Calculated properties

Compound & Symmetry & Functional & Result \\
\hline
monoclinic Ti$_{2}$CoRhBi$_{2}$ & Pm & DFT-r2SCAN & d$_{NN}$(Ti–Co) 2.55 Å; d$_{NN}$(Co–Bi) 2.59 Å; d$_{NN}$(Ti–Rh) 2.64 Å \\
Ni3MoO4(TeO3)2 & P212121 & r2SCAN+U & d$_{NN}$(Mo–O) 1.71 Å; d$_{NN}$(Te–O) 1.88 Å; d$_{NN}$(Ni–O) 1.98 Å \\